Q: What does DFT (PBE) give for Cu$_{3}$Pt (Pm-3m)?
A: The lowest optical phonon at the zone centre (negative if imaginary) is 134.8 cm⁻¹.

Q: What does DFT (PBEsol) give for Hf$_{3}$GeO$_{8}$ (Immm)?
A: The formation energy is -3.12 eV per atom.

Q: What does DFT (PBE) give for VHf$_{3}$O$_{8}$ (Amm2)?
A: The largest spin moment on one atom is 1.031 μB.

Q: What does PET-OMat-S (machine-learned potential) give for TiTaO$_{4}$ (P-42$_{1}$m)?
A: The lowest optical phonon at the zone centre (negative if imaginary) is 111.7 cm⁻¹.